DFT results

## TiGeSiO6 [P2], ε_biax = -2% in the (001) plane
r2SCAN results
distance from Si to its farthest first-shell neighbor: 1.616 Å
out-of-plane strain ε⊥ for the (001) orientation: 2.319 %

## ordered Sn0.5Si0.5O2 [Cmmm], ε_biax = -1.5% in the (001) plane
PBEsol results
distance from Si to its farthest first-shell neighbor: 1.873 Å
out-of-plane strain ε⊥ for the (001) orientation: 1.067 %

## SnCSi2O8 [C2], -0.75% biaxial strain in the (001) plane
PBE results
distance from Si to its farthest first-shell neighbor: 1.655 Å
out-of-plane strain ε⊥ for the (001) orientation: 0.424 %

## HfCoNi2Si4 [Pm], 5 GPa
PBEsol results
distance from Si to its farthest first-shell neighbor: 2.798 Å
volumetric strain: -3.056 %

## NbTiSi4 [C2/m], ε_biax = +0.75% in the (001) plane
r2SCAN results
distance from Si to its farthest first-shell neighbor: 2.867 Å
out-of-plane strain ε⊥ for the (001) orientation: -0.464 %

## Ru5NiGe3Si3 [Imm2], +0.8% [010] uniaxial strain
r2SCAN results
distance from Si to its farthest first-shell neighbor: 3.016 Å
mean transverse normal strain: -0.292 %

## orthorhombic tridymite (silicon dioxide) [C2221], ε_biax = -1% in the (001) plane
PBE results
distance from Si to its farthest first-shell neighbor: 1.626 Å
out-of-plane strain ε⊥ for the (001) orientation: -0.015 %

## GeSi2 [C2/m], -3% [100] uniaxial strain
PBE results
distance from Si to its farthest first-shell neighbor: 2.427 Å
mean transverse normal strain: 0.674 %

## ordered Ge0.25Si0.75O2 [Immm]
PBE results
distance from Si to its farthest first-shell neighbor: 1.897 Å

## Ge4Si [Imma], +1.5% biaxial strain in the (001) plane
PBEsol results
distance from Si to its farthest first-shell neighbor: 2.428 Å
out-of-plane strain ε⊥ for the (001) orientation: -1.179 %

## PtPd2NiSi4 [Pm], -1.5% biaxial strain in the (001) plane
PBEsol results
distance from Si to its farthest first-shell neighbor: 2.798 Å
out-of-plane strain ε⊥ for the (001) orientation: 1.641 %

## TiSi2O6 [C222], ε_biax = +3% in the (001) plane
PBE results
distance from Si to its farthest first-shell neighbor: 1.649 Å
out-of-plane strain ε⊥ for the (001) orientation: -3.858 %

## PtNiSi2 [Pmc21], ε_biax = +1.5% in the (100) plane
PBE results
distance from Si to its farthest first-shell neighbor: 2.773 Å
out-of-plane strain ε⊥ for the (100) orientation: -1.658 %

## NbWSi4 [C2/m], -3% biaxial strain in the (001) plane
r2SCAN results
distance from Si to its farthest first-shell neighbor: 2.718 Å
out-of-plane strain ε⊥ for the (001) orientation: 2.171 %

## ordered W0.75Mo0.25Si2 [C2/m], ε_biax = +1.5% in the (010) plane
PBEsol results
distance from Si to its farthest first-shell neighbor: 2.667 Å
out-of-plane strain ε⊥ for the (010) orientation: -0.500 %

## CoNi3Si8 [Cmmm], +1.5% [001] uniaxial strain
PBE results
distance from Si to its farthest first-shell neighbor: 2.707 Å
mean transverse normal strain: -0.418 %

## TiSi (titanium monosilicide) [Cmmm]
PBE results
distance from Si to its farthest first-shell neighbor: 2.829 Å

## ordered Sn0.25Ge0.25Si0.5O2 [C2], ε_biax = -2.4% in the (100) plane
PBE results
distance from Si to its farthest first-shell neighbor: 1.641 Å
out-of-plane strain ε⊥ for the (100) orientation: 1.055 %

## ZnSiO3 (zinc metasilicate) [Ibam], +1.5% [100] uniaxial strain
PBEsol results
distance from Si to its farthest first-shell neighbor: 1.631 Å
mean transverse normal strain: -0.629 %

## Mo2RuCoSi2 [Pmmm], ε_biax = -1.2% in the (001) plane
PBE results
distance from Si to its farthest first-shell neighbor: 3.073 Å
out-of-plane strain ε⊥ for the (001) orientation: 1.285 %

## ordered Si0.5Ge0.5 [Pmna], ε_biax = -2% in the (001) plane
r2SCAN results
distance from Si to its farthest first-shell neighbor: 2.382 Å
out-of-plane strain ε⊥ for the (001) orientation: 1.426 %

## Ti2HfMoSi4 [Pmm2]
PBE results
distance from Si to its farthest first-shell neighbor: 3.230 Å

## PtNi3Si4 [P21], +4.5% [001] uniaxial strain
PBE results
distance from Si to its farthest first-shell neighbor: 2.874 Å
mean transverse normal strain: -1.796 %

## NiSi (nickel monosilicide) [Pmmn], +3.6% [010] uniaxial strain
PBE results
distance from Si to its farthest first-shell neighbor: 2.693 Å
mean transverse normal strain: -1.640 %

## C54 titanium disilicide
PBEsol results
distance from Si to its farthest first-shell neighbor: 2.771 Å

## RuCoNi2Si8 [P2/m], -3% biaxial strain in the (001) plane
PBE results
distance from Si to its farthest first-shell neighbor: 3.012 Å
out-of-plane strain ε⊥ for the (001) orientation: 3.067 %

## HfNiSi2 [Pmm2], 10 GPa
PBEsol results
distance from Si to its farthest first-shell neighbor: 2.934 Å
volumetric strain: -6.011 %

## Ti4GeSi7 [C2], -1.2% uniaxial strain along [010]
PBEsol results
distance from Si to its farthest first-shell neighbor: 3.202 Å
mean transverse normal strain: 0.081 %

## ordered Si0.5Ge2.5N4 [Pm], ε_biax = +0.75% in the (010) plane
r2SCAN results
distance from Si to its farthest first-shell neighbor: 1.782 Å
out-of-plane strain ε⊥ for the (010) orientation: -0.333 %

## CoNi4Si10 [Immm], ε_biax = -1.2% in the (001) plane
PBEsol results
distance from Si to its farthest first-shell neighbor: 2.344 Å
out-of-plane strain ε⊥ for the (001) orientation: 0.964 %

## SiSn [Cm], +3% biaxial strain in the (001) plane
PBEsol results
remark: doubtful
distance from Si to its farthest first-shell neighbor: 3.253 Å

## SnSi3O8 [C2], +0.5% uniaxial strain along [001]
LDA results
distance from Si to its farthest first-shell neighbor: 1.630 Å
mean transverse normal strain: 0.001 %